Calculated properties

1. CdZn2O3 (Cc): DFT-r2SCAN maximum directional lattice thermal conductivity at 300 K from the Boltzmann transport equation with r2SCAN 10.97 W/m·K
2. tetragonal ZnAs₂ (zinc diarsenide) (I4₁22, No. 98): r²SCAN+rVV10 κ_ph,a (300 K, r2SCAN BTE) 4.10 W/m·K, phonon thermal conductivity along b at 300 K from r²SCAN Boltzmann transport calculations 4.10 W/m·K, lattice thermal conductivity along the c axis at 300 K (BTE, r2SCAN) 6.78 W/m·K, cutoff MFP giving half of the total lattice thermal conductivity at 300 K by the BTE with the r2SCAN meta-GGA 58.7 nm, isotope-pure κ_ph at T = 300 K, averaged over directions (BTE, r2SCAN) 5.04 W/m·K, 4ph scattering rate Γ_4ph normalised by the total rate for heat-carrying modes at 300 K (BTE with r2SCAN force constants) 7.4 %
3. La3AlO6 (Cmc21): DFT-r2SCAN shear modulus 49 GPa, modulus of elasticity 130 GPa
4. monoclinic ordered ZnTe₀.₅S₀.₅ (Cm, No. 8): DFT-r2SCAN κ_ph,a (300 K, r2SCAN BTE) 10.27 W/m·K, phonon thermal conductivity along b at 300 K from r²SCAN Boltzmann transport calculations 12.24 W/m·K, lattice thermal conductivity along the c axis at 300 K (BTE, r2SCAN) 10.40 W/m·K, cutoff MFP giving half of the total lattice thermal conductivity at 300 K by the BTE with the r2SCAN meta-GGA 165.5 nm, isotope-pure κ_ph at T = 300 K, averaged over directions (BTE, r2SCAN) 11.42 W/m·K, 4ph scattering rate Γ_4ph normalised by the total rate for heat-carrying modes at 300 K (BTE with r2SCAN force constants) 15.1 %
5. tetragonal MgGa₂GeN₄ (I4̄2m, No. 121): DD-RSH-CAM with spin-orbit coupling calculated VBM–CBM gap 3.90 eV
6. cubic PbOsO₃ (Fd3̄m, No. 227): DFT-r2SCAN net magnetization 0.00 μB/atom
7. (100) monoclinic Sc₈C₂N₃ surface (C2/m, No. 12): DFT-PBEsol E_surf 1.09 J/m^2
8. rhombohedral K₃Cu₃P₂ (R3̄m, No. 166): DFT-r2SCAN ρ 3.32 g/cm^3, signed distance to the hull of all other phases (positive above) -39 meV/atom, cohesive energy per atom 3.04 eV per atom
9. Mg3SeS2 (P-3m1), temperature: 300, grain: 20: Boltzmann equation in the hybrid HSE06 average lattice thermal conductivity at 300 K from the Boltzmann transport equation (HSE06) 5.14 W/m·K, lattice thermal conductivity along the least conductive direction at 300 K (BTE, HSE06) 4.69 W/m·K, highest-to-lowest directional ratio of lattice thermal conductivity κ_l at 300 K obtained by solving the BTE with HSE06 1.14, average fractional linewidth Γ/ω at T = 300 K from the HSE06 phonon BTE 2.13 %, coherence fraction κ_C/κ_L at 300 K (HSE06, BTE) 6.08 %, average lattice thermal conductivity at 300 K for a grain size of 20 nm (HSE06) 2.86 W/m·K
10. orthorhombic CdAlON (Pmc2₁, No. 26): DFT-r2SCAN net magnetization 0.00 μB/atom
11. Ba2PtCu (R3m), (0001) surface: r²SCAN+rVV10 E_surf 0.26 J/m^2
12. pyrite-type nickel disulfide: DFT-r2SCAN bulk elastic modulus 94 GPa [measured: bulk modulus = 109 GPa (vaesite, isothermal, linear P-V fit to 4 GPa, static compression)]
13. MgCdSi2As4 (I-4): DFT-HSE06 calculated VBM–CBM gap 1.87 eV
14. (011̄5) rhombohedral Y₂Zr₂N₃ surface (R3̄m, No. 166): DFT-r2SCAN work function Φ 3.01 eV
15. monoclinic Ti₆ON₅ (C2/m, No. 12), wavelength: 633, thickness: 10: r²SCAN, from the optical spectrum ħω_p (Drude) 4.88 eV
16. wurtzite AlN (P63mc): at 0 K, r²SCAN largest clamped electro-optic coefficient 2.39 pm/V, clamped (n³r/ε)_max with ε along the field 2.37 pm/V, maximum clamped electro-optic figure of merit n³r 21.5 pm/V
17. (112) tetragonal YCu₄Zn₈ surface (I4/mmm, No. 139): DFT-r2SCAN E_surf 1.38 J/m^2
18. VS3 (P21/m), (001) surface: r²SCAN+rVV10 ionization potential 5.21 eV
19. monoclinic LuWO₄ (P2/c, No. 13): Boltzmann equation in r²SCAN+U (remark: without scattering by spins) κ_L,max/κ_L,min at 300 K from the r²SCAN+U phonon BTE 1.80, lowest directional κ_L at 300 K (r2SCAN+U, phonon BTE) 4.54 W/m·K, directionally averaged κ_L at 300 K (BTE, r2SCAN+U) 6.63 W/m·K, r2SCAN+U direction-averaged lattice thermal conductivity κ_L for 50 nm grains at 300 K 3.8 W/m·K
20. ZrTeSe (P3m1): HSE06+D3 mean atomic volume 25.9 Å3/atom
21. monoclinic ordered Sc₀.₁₂₅Al₀.₈₇₅N (Cm, No. 8): r²SCAN+rVV10 E_form -1.66 eV per atom
22. inverse spinel zinc orthostannate (Imma, No. 74): DFT-r2SCAN E_form -1.72 eV per atom
23. rhombohedral Cs₂AgZn₂ (R3̄m, No. 166): rev-vdW-DF2 E_form -0.01 eV per atom
24. Y4NiMnCr2O12 (P-1), temperature: 300: DFT-r2SCAN (remark: without scattering by spins) maximum directional lattice thermal conductivity at 300 K from the Boltzmann transport equation with r2SCAN 8.68 W/m·K, isotope-pure κ_ph at T = 300 K, averaged over directions (BTE, r2SCAN) 8.26 W/m·K, κ_ph,a (300 K, r2SCAN BTE) 8.30 W/m·K, phonon thermal conductivity along b at 300 K from r²SCAN Boltzmann transport calculations 7.93 W/m·K, lattice thermal conductivity along the c axis at 300 K (BTE, r2SCAN) 8.50 W/m·K
25. hexagonal CuSb (P6₃/mmc, No. 194): DFT-r2SCAN mean atomic volume 19.3 Å3/atom
26. MgIn2O4 (Pnma): DFT-r2SCAN mean atomic volume 11.8 Å3/atom
27. monoclinic CaLaFeMoO₆ (P2₁, No. 4): r²SCAN+U maximum magnetic moment on an individual atom 3.92 μ_B, magnetization 0.29 T, FM stabilisation energy against the most favourable competing order -105 meV per magnetic atom
28. tetragonal ZrSiO₄ (zirconium silicate) (I4₁/amd, No. 141): r²SCANh E_form -3.46 eV per atom [measured: formation enthalpy = -2033.4 kJ/mol (zircon, 298 K)]
29. MgGa2SnN4 (I-42m), (110) surface: r²SCAN+rVV10 E_surf 2.07 J/m^2
30. orthorhombic KInBr₄ (potassium tetrabromoindate) (Pnna, No. 52): DFT-HSE06 E_form -1.32 eV per atom
31. Ti4Zn2N (Fd-3m): DFT-r2SCAN ρ 5.79 g/cm^3, signed distance to the hull of all other phases (positive above) 83 meV/atom, cohesive energy per atom 4.49 eV per atom, N(E_F) 0.69 per eV per atom
32. tetragonal Zr₅AlSn₂ (I4/mcm, No. 140), wavelength: 633, thickness: 10: DFT-PBEsol b* component in CIE L*a*b* color space 1, CIELAB chroma C*_ab 1, planar-surface α_s 46 %, light transmittance τ_v of a layer of thickness 10 nm under daylight illumination 27 %, photon-energy span of the hyperbolic band 0.00 eV, reflectivity difference ΔR between polarisations at λ = 633 nm 5 points